Calculated properties

compound & case & theory & remark & result \\
\hline
wurtzite AlN with Ti on 2.08% of the cation sites and C on 2.08% of the anion sites & stress-free, one quasi-random Al47TiCN47 cell, uniform polarization reversal through the layered hexagonal structure & DFT (r2SCAN) & the same calculation in r2SCAN+rVV10 missed its lab check; real films switch at far lower fields & intrinsic coercive field from the maximum slope of the switching path, forward 31.2 MV/cm; intrinsic coercive field from max. dE/dP along the path, backward switching 29.6 MV/cm \\
amorphous InGaZnO4 (cooled at 3 K/ps) & Zn atom (bonded to 5 O; 2.26 Å from the defect) at an O vacancy with one H 3.7 Å away (charge -1; as H on metal; the missing O was bonded to 1 In, 1 Ga and 2 Zn; the metals nearest to the vacant site are Ga at 1.2 Å, Ga at 1.7 Å, Ga at 2.8 Å, Zn at 3.0 Å and In at 3.3 Å) & LAK on r²SCAN geometries & such values missed their lab check; a learned potential made the glass; it may ionize in a larger cell; metals trap two of the electrons, and in HSE06 such forms are almost never as stable as charge +1; the sign means little, as η is near 1 & C_Q (e²qQ/h) of ⁶⁷Zn -18.7 MHz \\